First-principles data

low-density non-crystalline InGaZnO4 (mass density 5.53 g/cm³), Ga atom (bonded to 4 O at 1.83 to 1.86 Å), defect-free, quenched sample 3 by HSE06 on r2SCAN geometries (remark: such values missed their lab check; a learned potential made the glass) => ⁷¹Ga C_Q 17.0 MHz